formula, symmetry, case, method, remark, result
amorphous InGaZnO₄ slab bearing 6.9 OH per square nanometer of surface, -, "band of the O-H stretch of hydrogen-bonded OH bonded to Ga and In (the lower in wavenumber of 2 such; one mode per cell) at the reacting site before the step O-SiH2(NEt2)* + H2O → O-SiH2(OH)* + HNEt2 (earlier: SiH2(NEt2)2 binds at O-H and loses NEt2 as HNEt2), cell area 1.2 nm²", r2SCAN+rVV10, "such values missed their lab check in r2SCAN+rVV10; one small patch, and a learned potential made the glass", harmonic vibrational frequency 3249 cm⁻¹; harmonic frequency ω of the deuterated analog (D for H) 2371 cm⁻¹
adsorbed TDMAHf on an adsorbate-free NiO(100) surface, -, 0.73 intact molecules per nm², r2SCAN+rVV10, no Hubbard U, surface preparation energy (distortion to the adsorption geometry) 0.70 eV; deformation energy of the adsorbate 1.63 eV; interaction energy of adsorbate and substrate frozen in their adsorbed geometries -5.66 eV; nonlocal vdW term of the adsorption energy -1.22 eV
Cu at the Σ = 9 (221)[11̄0] symmetric tilt grain boundary in fcc Ir, -, "substitutional (Ir replaced), solute loading 1.13 atoms per nm²", PBEsol + spin-orbit coupling + Landauer transport, the same calculation in r2SCAN missed its lab check on pure metals' clean boundaries; may not be converged, excess specific resistance relative to the clean boundary 0.011 fΩ m²; resistance–area product (RA) 0.682 fΩ m²; average reflection probability R 56.1 %; Landauer conductance per unit area 0.8220 ×10¹⁵ S/m²
outward diffusion of P at the Rh(100) surface, -, "1.7 P atoms/nm², from its most stable site 2.15 to 4.3 Å deep to that on the surface", r2SCAN+rVV10 on rescaled rev-vdW-DF2 geometries, not checked against measurements; a host atom moved far off its site; the saddle leads to a state with a displaced host atom, overall barrier height excluding zero-point energy 0.48 eV
the gas-phase ligand exchange SiH2F2 + BH3 → SiH3F + BH2F, -, -, PW6B95-D3(BJ)//ωB97X-D3(BJ), not checked against measurements, "Δ‡H at 298 K (singlet PES, referenced to separated reactants) 34.5 kJ/mol"
OsAl, Pm-3m, Rh on Al's site, optB86b-vdW on r2SCAN geometries, not checked against measurements, "defect formation energy of dissolved Rh, chemical potentials fixed by bulk Rh and bulk Al 1.91 eV"
clean InN(0001̄)-(2×2) with In adatoms, -, "reaction NH3(g) → NH2* + H* (dissociative adsorption; NH2 goes to the In adatom and H to the N rest atom) at an adatom and the nearest rest atom (bare In and bare N), 1.30 nm² surface cell", RPBE//r2SCAN+rVV10, not checked against measurements, binding energy before reaction (negative if bound) -0.61 eV; E_rxn (product vs. separated reactants) -2.00 eV
Al(iPr-amd)(C2H5)2 adsorbed on Al/Cu-terminated θ-CuAl2(101), -, "iPr-amd: N,N'-diisopropylacetamidinate", detailed balance with unit sticking on rev-vdW-DF2, this method missed its lab check on binding energies, log10 k_des (s⁻¹) at 200 °C 9.9; log10 k_des (s⁻¹) at 300 °C 11.8; log10 k_des (s⁻¹) at 400 °C 13.0
"reactant-side complex (gas-phase oxidative addition, MoBr₄ + H₂O → MoH(OH)Br₄)", -, 2S+1 = 3, ωB97M-V//ωB97X-D3(BJ), not checked against measurements, "enthalpy minus the summed enthalpies of the isolated reactants, all at 298 K -60.1 kJ/mol"
HZO, Pc, "N(O)-Ga(Hf), polar orthorhombic phase, Hf and Zr in alternate (001) planes, charge -1, spin 1/2, on the O site with 2 Hf and 1 Zr at a mean 2.11 Å, about C1 symmetry, nucleus: O with 1 Hf at 2.00 Å, 1 Ga at 2.10 Å and 1 Zr at 2.11 Å, 2.7 Å from the atom with the most spin", DD-PBE0 on HSE06 geometries, "this charge is never the stable one; the sign means little, as η is near 1", ¹⁷O C_Q -1.85 MHz
"W interstitial in hydrogenated amorphous silicon carbonitride (a-SiCN:H, 21 at.% H)", -, "charge q = 0, average of all cells", HSE06 on r2SCAN geometries, "not checked against measurements; the glass is a bond-switching model; the guest binds to a flaw of the glass in some cells; a lower path may be missing; the glass settles at the lowest site, which raises the barrier", "migration energy barrier to a distance of 10 Å, referenced to the lowest site 5.43 eV"
monoclinic HfO2, P21/c, "Sn on Hf's site next to Sn on Hf's site, in its lowest form at each charge", DFT-r2SCAN, not checked against measurements, "lowest principal elastic dipole moment at charge 0 (positive sign: defect expands the lattice) -2.1 eV; P_2 (q = 0), elastic dipole tensor eigenvalue with P_1 ≤ P_2 ≤ P_3 (positive for expansion) -0.7 eV; maximum eigenvalue of the elastic dipole tensor P_ij for q = 0 (positive = expansive) 4.6 eV"
Sn at the Σ3 (111)[1-10] symmetric tilt grain boundary in bcc W, -, "substituting for W 2.0 Å from the boundary plane, one solute atom per 0.70 nm²", DFT-r2SCAN, this method missed its lab check, "solute segregation energy, referenced to a substitutional site in bulk W (negative values favour segregation) -1.12 eV"
combined attack of H₃PO₄ and H₃O⁺ on Si(OH)₂F-OH with Si–O bond breaking in aqueous medium, -, "3 more waters included explicitly, 1 mol dm⁻³ etchant with its components already associated, proceeds associatively", ωB97M-V/C-PCM//B3LYP-D4, this method missed its lab check; the change with temperature is unreliable, "log₁₀(k_TST/s⁻¹) per bond (80 °C, [preassociated etchant] = 1 M) 2.6; log₁₀(k_TST/s⁻¹) per bond (160 °C, [preassociated etchant] = 1 M) 2.5"
decomposition of surface-bound MoCl₄ to surface-bound MoCl₃ and Cl on Mo(321) with 12.6 coadsorbed NH per nm², -, surface cell area 1.11 nm², harmonic transition-state theory on RPBE//rev-vdW-DF2, "it may split as it lands; may be too fast, as any rise to the separated fragments isn't counted", log10 of the forward rate constant in s⁻¹ at 200 °C 2.2; log10 of the forward rate constant in s⁻¹ at 300 °C 4.0; log10 of the forward rate constant in s⁻¹ at 400 °C 5.3
amorphous Al2O3 on amorphous InGaZnO4, -, Zn atom (bonded to 3 O at 1.84 to 1.99 Å; 4.0 Å from the defect's centre; 0.4 Å into the amorphous InGaZnO4 from the interface) at N on O's site with added H (charge +5; spin moment 1 μB; 3.7 Å into the amorphous InGaZnO4 from the interface) in a stack, PBEsol ΔSCF on HSE06 geometries, atoms' shifts narrowly missed their lab check; one small model of the interface; includes a wider rearrangement of the stack; an unsure alignment; atoms move off their sites, "initial-state part of ΔE_B(Zn 2p) w.r.t. the mean E_B of interior sites in amorphous InGaZnO₄ with the defect absent 1.62 eV; final-state term in ΔE_B(Zn 2p), taking the interior mean of the defect-free amorphous InGaZnO₄ as zero -0.07 eV"